{"formula": "V2Pt3", "sg": "I4/mmm", "xc": "PET-OMAD-S (machine-learned potential)", "bulk modulus [GPa]": 255}
{"formula": "Mn3FeCo2", "sg": "P4/mmm, tetragonal", "xc": "MEAM (force field)", "bulk modulus [GPa]": 170}
{"formula": "Co5In2Ni", "sg": "R3m", "xc": "PET-OMat-S (machine-learned potential)", "bulk modulus [GPa]": 127}
{"formula": "MgGeAs2", "sg": "P-4m2, tetragonal", "xc": "PET-OMat-S (machine-learned potential)", "bulk modulus [GPa]": 50}
{"formula": "Eu4MgIn3", "sg": "R-3m, rhombohedral", "xc": "r²SCAN", "bulk modulus [GPa]": 34}
{"formula": "Y3GaO", "sg": "Pm-3m, cubic", "xc": "LDA", "bulk modulus [GPa]": 100}
{"formula": "CaGe4O9", "sg": "C2, monoclinic", "xc": "rigid-ion Morse (force field)", "bulk modulus [GPa]": 110}
{"formula": "In3Ga5As7Sb", "sg": "Pm, monoclinic", "xc": "PET-OMat-S (machine-learned potential)", "bulk modulus [GPa]": 50}
{"formula": "TaS2", "sg": "R3m, rhombohedral", "case": "under 6 GPa", "xc": "BEEF-vdW", "bulk modulus [GPa]": 85}
{"formula": "WCo3Al2", "sg": "P4/mmm, tetragonal", "xc": "MACE-MPA-0 (machine-learned potential)", "bulk modulus [GPa]": 230}
{"formula": "ordered Nb2.5Ta0.5W2", "sg": "P4/mmm, tetragonal", "xc": "SevenNet-l3i5 (machine-learned potential)", "bulk modulus [GPa]": 224}
{"formula": "Mg2ZnBN3", "sg": "I4/mmm, tetragonal", "xc": "PBEsol", "bulk modulus [GPa]": 129}
{"formula": "Si3O4", "sg": "Pbam, orthorhombic", "xc": "MACE-MPA-0 (machine-learned potential)", "bulk modulus [GPa]": 104}
{"formula": "NbCo3Si5", "sg": "I-4m2", "xc": "PBEsol", "bulk modulus [GPa]": 193}
{"formula": "Rb4ZrTiSb4", "sg": "I222", "xc": "PET-OMat-S (machine-learned potential)", "bulk modulus [GPa]": 16}
{"formula": "W2Ir3Ru3", "sg": "P-3m1, trigonal", "xc": "PBEsol", "bulk modulus [GPa]": 367}